crystal & space group & system & theory & remark & result \\
\hline
CrFeIr & P-6m2 & 193Ir Mössbauer spectrum & r²SCAN & - & QS(Ir) -2.94 mm/s; principal EFG component Vzz at the Ir site -19.1 ×10²¹ V/m²; iridium electric field gradient (EFG) asymmetry parameter 0.00 \\
δ-TaNi3(100)/cubic SrMg(111) interface & - & - & r2SCAN+rVV10 & the work of separation and contact potential missed their lab checks & contact potential difference 1.76 eV \\
tetragonal AuRhMn2N & No. 123 & - & r²SCAN & - & principal EFG component Vzz at the Au site 11.8 ×10²¹ V/m²; gold electric field gradient (EFG) asymmetry parameter 0.00 \\
wurtz-kesterite SnZnLi2Se4 & - & - & r2SCAN+SOC & - & undoped Seebeck coefficient at 900 K in the density-of-states scattering model -866 μV/K \\
amorphous Sb21S65Te14 & - & - & r2SCAN with HSE06's shift & - & calculated optical gap E_opt from Tauc extrapolation 1.594 eV; n(1550 nm) 2.640 \\
cubic Co6Sc12Sb & No. 204 & - & r²SCAN & - & energy width of the spin-wave spectrum 272 meV \\
SrMg5Ir2 & Immm & 193Ir Mössbauer spectrum & r²SCAN & - & QS(Ir) -0.65 mm/s; principal EFG component Vzz at the Ir site -3.77 ×10²¹ V/m²; iridium electric field gradient (EFG) asymmetry parameter 0.90 \\
cubic Ni2Ti4O & No. 227 & - & revPBE+D3 & - & Ni spin magnetic moment ms 0.07 Bohr magnetons \\
cubic Cr4FeCoS8 & No. 216 & - & r²SCAN & - & cell volume per atom 17.5 Å³ per atom \\
monoclinic Pt2NiBa6 & No. 12 & - & r2SCAN+rVV10 & - & principal EFG component Vzz at the Pt site -3.19 ×10²¹ V/m²; platinum electric field gradient (EFG) asymmetry parameter 0.11 \\
tetragonal Ir2RuMn & No. 139 & Mössbauer signal from 193Ir nuclei & r²SCAN & - & QS(Ir) 0.83 mm/s; principal EFG component Vzz at the Ir site 5.40 ×10²¹ V/m²; iridium electric field gradient (EFG) asymmetry parameter 0.00 \\
trigonal MoW2Se4S2 & No. 156 & conduction electrons & HSE06+SOC & - & maximum power factor divided by relaxation time at 300 K 5.5 ×10¹⁰ W/(m K² s); maximum power factor divided by relaxation time at 600 K 12 ×10¹⁰ W/(m K² s); maximum power factor divided by relaxation time at 900 K 22 ×10¹⁰ W/(m K² s) \\
tetragonal HgCu2O4 & No. 88 & mercury interstitial (Hg(i)), in equilibrium with the host's decomposition products & r2SCAN with HSE06 band edges & further charges may be stable & formation energy ΔEf with the Fermi level at the center of the bandgap 2.40 eV \\
orthorhombic PtNi2 & No. 63 & - & r²SCAN & - & principal EFG component Vzz at the Ni site 1.23 ×10²¹ V/m²; nickel electric field gradient (EFG) asymmetry parameter 0.75; magnitude of CQ(Ni) 4.80 MHz; principal EFG component Vzz at the Pt site -2.58 ×10²¹ V/m²; platinum electric field gradient (EFG) asymmetry parameter 0.51 \\
cubic GaIn3O6 & No. 206 & for T = 300 K & r²SCAN & - & third-order force as a percentage of the second-order force for classical thermal displacements 15; percentage contribution of four-phonon processes to the scattering of heat-carrying phonons 3; wave-like tunneling share of κL in percent 11 \\
Al(111) on AlPO4(10−12) (berlinite structure) & - & - & r2SCAN+rVV10 & this method failed its lab check & ideal work of separation 0.63 J/m2; W_adh (upper limit 2 × metal surface energy) 0.63 J/m2; contact angle 113 ° \\